Calculated properties

Calculations on monoclinic F3In2N3Sc2 [No. 5] with PBEsol yield a mean electron effective mass of 0.37 m_e.